We ran PBEsol ΔSCF on r2SCAN+rVV10 geometries on a surface Ge atom (bonded to 2 Si and Ge, and to I of the adsorbate; 2.1 Å below the adsorbate-free surface's top heavy atom) beside reacted SiH2I2 (split into ClH2ISi (with Cl from the slab, with no bond to the surface) and I (on Ge)) on dimerized (100) surface of Si₀.₅Ge₀.₅ with (2×1) periodicity and one chlorine atom adsorbed on each dimer atom (at a coverage of 0.82/nm²) (remark: its lab check passed, but had no case like this; one random arrangement of the alloy; a 3p hole stands in for the 3d one; other products may be lower) and found that its BE(Ge 3d5/2) relative to E_vac of the surface prior to adsorption (single-line experimental calibration) is 35.28 eV and its binding energy offset of the germanium 3d5/2 photoemission peak from the substrate's own peak is 0.32 eV.